Calculated properties

We ran AM05 on a V_As⁰ center in tetragonal gallium aluminum arsenide (GaAl3As4) (I-42m) (32-atom supercell, elemental reference states) (remark: doubtful: it includes the strain energy of another functional's geometry) and found that its E_f is 3.71 eV.
We ran rev-vdW-DF2 on an Ar_i⁰ center in monoclinic indium aluminum selenide (InAlSe2) (Cc) (32-atom supercell, elemental reference states) (remark: doubtful: it includes the strain energy of another functional's geometry) and found that its E_f is 1.67 eV.